First-principles data

Task: estimate the hybrid DFT (HSE06) result for the Br2Li4NNa (11-20) surface (space group R-3m, No. 166) (3.8 Å thick layer).
Answer: ionization potential 3.87 eV

Task: estimate the DFT (PBEsol) result for the AlCdCuS3 (010) surface (space group Cm, No. 8) (3.8 Å thick layer).
Answer: ionization potential 5.42 eV

Task: estimate the r2SCAN+D3(BJ) result for a free-standing 2D crystal of PtS6Sn2 (space group R-3, No. 148) (2 ML).
Answer: ionization potential 6.83 eV

Task: estimate the DFT (LDA) result for the Bi2SeTe2 (001) surface (space group P21/m, No. 11) (11.9 Å thick layer).
Answer: ionization potential 4.47 eV

Task: estimate the DFT (PBEsol) result for the ClCsF6 (11-20) surface (space group R-3, No. 148) (11.8 Å thick layer).
Answer: ionization potential 7.93 eV

Task: estimate the hybrid DFT (HSE06) result for the (11-20) surface of Ba2BiI (space group R-3m) (12.6 Å film).
Answer: ionization potential 3.47 eV

Task: estimate the DFT (LDA) result for the BeCdSe2 (110) surface (space group I-42d, No. 122) (4.0 Å thick layer).
Answer: ionization potential 6.35 eV

Q: What does r2SCAN+rVV10 give for a free-standing 2D crystal of ordered GaSe0.75S0.25 (space group C2/m, No. 12) (2 ML)?
A: The ionization potential is 5.88 eV.

Task: estimate the BLYP result for the Ca2O5W (001) surface (space group C2, No. 5) (5.4 Å thick layer).
Answer: ionization potential 4.62 eV

Task: estimate the r2SCAN+D3(BJ) result for a free-standing 2D crystal of hafnium disulfide (space group R-3m, No. 166) (3 ML).
Answer: ionization potential 6.68 eV

Task: estimate the vdW-DF-cx result for the (110) surface of SrGaTaO5 (space group C2/c) (10.4 Å film).
Answer: ionization potential 5.88 eV

Q: What does DFT (PBEsol) give for the Mg2Te3Zn (010) surface (space group Cc, No. 9) (20.1 Å thick layer)?
A: The ionization potential is 5.66 eV.

Task: estimate the DFT (PBEsol) result for the ordered Sc0.8Ga0.2N (010) surface (space group Immm, No. 71) (6.7 Å thick layer).
Answer: ionization potential 3.86 eV

Task: estimate the DFT (r2SCAN) result for the (11-20) surface of BeZn2SeTe2 (space group P3m1) (10.2 Å film).
Answer: ionization potential 5.63 eV

Q: What does DFT (LDA) give for the Cl2IK3 (11-20) surface (space group P-3m1, No. 164) (4.6 Å thick layer)?
A: The ionization potential is 5.70 eV.

Q: What does HSE06@PBE give for the SSeTeZn3 (100) surface (space group Imm2, No. 44) (4.0 Å thick layer)?
A: The ionization potential is 5.80 eV.

Task: estimate the DFT (PBEsol) result for the (010) surface of SrH2PbO2Br2 (space group Cm) (8.1 Å film).
Answer: ionization potential 5.69 eV

Q: What does rVV10 give for a free-standing 2D crystal of I2SSb2Se (space group Pm, No. 6) (2 ML) (remark: doubtful)?
A: The ionization potential is 5.68 eV.

Q: What does vdW-DF-C09 give for the As2O2Sr2Zn3 (100) surface (space group I4/mmm, No. 139) (4.1 Å thick layer)?
A: The ionization potential is 3.13 eV.

Q: What does MS1 give for the ordered InP0.5As0.5 (100) surface (space group Pmn21, No. 31) (10.6 Å thick layer)?
A: The ionization potential is 5.12 eV.

Q: What does rev-vdW-DF2 give for a free-standing 2D crystal of At2Br (space group C2, No. 5) (3 ML)?
A: The ionization potential is 6.04 eV.

Task: estimate the r2SCAN+rVV10 result for the Br6Cs2MnSr (10-10) surface (space group P-3m1, No. 164) (13.3 Å thick layer).
Answer: ionization potential 5.36 eV

Task: estimate the hybrid DFT (HSE06) result for the CaSn2Te3 (11-20) surface (space group P-3m1, No. 164) (4.5 Å thick layer).
Answer: ionization potential 5.33 eV

Task: estimate the HSEsol result for a neutral Se-on-S antisite (next to 2 Hf and 1 Ti) in a sheet of Hf2TiS4Se2 (27-atom cell).
Answer: ionization potential 6.31 eV

Task: estimate the hybrid DFT (HSE06) result for a free-standing 2D crystal of ordered WSe0.5Te1.5 (space group Pmc21, No. 26) (2 ML) (remark: doubtful).
Answer: ionization potential 4.67 eV

Q: What does TM give for the strontium metatantalate (10-11) surface (space group P-31m, No. 162) (10.4 Å thick layer)?
A: The ionization potential is 7.09 eV.

Task: estimate the DFT (r2SCAN) result for the AsScSe (001) surface (space group Pnma, No. 62) (4.5 Å thick layer).
Answer: ionization potential 5.59 eV

Task: estimate the N12-SX result for the (100) surface of SrCuSeF (space group P4/nmm) (6.0 Å film).
Answer: ionization potential 3.62 eV

Task: estimate the DFT (PBEsol) result for the Br3KTl2 (010) surface (space group Immm, No. 71) (9.8 Å thick layer).
Answer: ionization potential 5.45 eV

Task: estimate the hybrid DFT (HSE06) result for the ordered In0.25Al0.75P0.25As0.75 (11-20) surface (space group P3m1, No. 156) (4.0 Å thick layer).
Answer: ionization potential 6.14 eV

Q: What does hybrid DFT (HSE06) give for the CaMg5P4 (11-20) surface (space group P-3m1, No. 164) (6.3 Å thick layer)?
A: The ionization potential is 4.96 eV.

Q: What does hybrid DFT (HSE06) give for the (110) surface of MgLa2O4 (space group Cmce) (12.5 Å film)?
A: The ionization potential is 5.52 eV.